Task: estimate the PET-OMat-S (machine-learned potential) result for a neutral Si vacancy (site 1 of 5) in ordered TiSi0.875Ge0.125 (C2/m, no. 12) (relative to the pure elements, supercell of 32 atoms).
Answer: formation energy 1.94 eV

Task: estimate the r2SCAN+rVV10 result for a neutral interstitial O atom in ordered Al0.2Sc0.8N (R-3m, no. 166) (relative to the pure elements, supercell of 40 atoms) (remark: doubtful: it includes the strain energy of another functional's geometry).
Answer: formation energy 0.60 eV

Q: What does PBEsol give for a neutral Mn-on-Ga antisite defect in Heusler GaMnCo2 (Fm-3m, no. 225) (relative to the pure elements, supercell of 32 atoms) (remark: doubtful: it includes the strain energy of another functional's geometry)?
A: The formation energy is 1.15 eV.

Q: What does vdW-DF-C09 give for a neutral Sn vacancy (6-fold site) in spinel Sn3N4 (Fd-3m) (28-atom cell, Sn-rich) (remark: doubtful: it includes the strain energy of another functional's geometry)?
A: The formation energy is 7.68 eV.